r²SCAN+rVV10 predicts that Ag₂Pb₂US₆ in #12 has an electron effective mass at 4° from the c axis of 18 mₑ. DFT (r2SCAN) gives BaPdF4 in I4/mcm an ab-plane effective electron mass of 2.9 mₑ and an electron m* (∥ c) of 1.4 mₑ. r²SCAN+U+rVV10 predicts that ordered TiI₂.₅Br₀.₅ in #38 has an electron effective mass along b of 1.8 mₑ, an electron m* (∥ c) of 5.0 mₑ and an effective electron mass in the a direction of 12 mₑ. r²SCAN+rVV10 predicts that C9H9NO5S in P-1 has an effective electron mass in the a direction of 2.8 mₑ and a me* (13° from [011]) of 25 mₑ.